DFT results

According to HSE06 on r2SCAN geometries, an O atom (bonded to 2 Ga and 1 Zn; 3.43 Å from the defect) at interstitial H (charge +1; as a hydroxyl; nearest metals Ga at 2.5 Å, In at 2.5 Å, Ga at 2.8 Å, Zn at 2.9 Å and In at 2.9 Å) in amorphous In-Ga-Zn oxide (In:Ga:Zn = 2:1:3) (remark: such values missed their lab check; a learned potential made the glass; the sign means little, as η is near 1) has a C_Q (e²qQ/h) of ¹⁷O of -4.16 MHz.